Calculated properties

1. an O vacancy with added S near the interface of amorphous HfO2 on amorphous In2O3, 6.5 Å into the amorphous In2O3 from interface 1: DFT-HSE06 (remark: one site in one model; not checked against measurements) binding energy (positive if bound) relative to a free S atom (charge +1 before and after) 3.07 eV, binding energy (positive if bound) relative to a free S atom (charge 0 before and after) 4.70 eV
2. a Si dangling bond (backed by three O) with added S near the interface of SiO2 on the polar faces of 4H-SiC, 4.6 Å into the amorphous SiO2 from interface 1, the Si face, (0001), of 4H-SiC against SiO2: DFT-r2SCAN (remark: one site in one model; the site was built around H, so may be tight; a lower structure may be missing; not checked against measurements) binding energy (positive if bound) relative to a free S atom (charge 0 before and after) 3.82 eV, binding energy (positive if bound) relative to a free S atom (charge -1 before and after) 5.12 eV, binding energy (positive if bound) relative to a free S atom (Fermi level at the VBM of 4H-SiC) 2.33 eV, binding energy (positive if bound) relative to a free S atom (Fermi level at mid-gap of 4H-SiC) 3.63 eV, binding energy (positive if bound) relative to a free S atom (Fermi level at the CBM of 4H-SiC) 5.01 eV
3. a Si dangling bond (backed by two N and one O) with added S near the interface of SiO2 on Si3N4, 0.7 Å into the amorphous Si3N4 from interface 2: DFT-HSE06 (remark: one site in one model; the site was built around H, so may be tight; a lower structure may be missing; not checked against measurements) binding energy (positive if bound) relative to a free S atom (charge 0 before and after) 3.12 eV, binding energy (positive if bound) relative to a free S atom (charge -1 before and after) 3.68 eV, binding energy (positive if bound) relative to a free S atom (Fermi level at mid-gap of amorphous Si3N4) 3.53 eV, binding energy (positive if bound) relative to a free S atom (Fermi level at the CBM of amorphous Si3N4) 3.68 eV
4. an O vacancy with added S near the interface of amorphous HfO2 on amorphous In3GaZn2O8, 0.1 Å into the amorphous HfO2 from interface 1: HISS (remark: one site in one model; a lower state of another sort isn't counted; a lower structure may be missing; includes a wider rearrangement of the stack; not checked against measurements) binding energy (positive if bound) relative to a free S atom (Fermi level at the VBM of amorphous In3GaZn2O8) 8.92 eV, binding energy (positive if bound) relative to a free S atom (Fermi level at mid-gap of amorphous In3GaZn2O8) 2.55 eV
5. V_O + S near the interface of amorphous Al2O3 on beta-Ga2O3(-201), a-Al2O3 side of interface 1, d = 1.1 Å: DFT-HSE06 (remark: one site in one model; not checked against measurements) binding energy (positive if bound) relative to a free S atom (charge +1 before and after) 3.44 eV, binding energy (positive if bound) relative to a free S atom (charge 0 before and after) 5.14 eV, binding energy (positive if bound) relative to a free S atom (Fermi level at the CBM of β-Ga2O3) 5.14 eV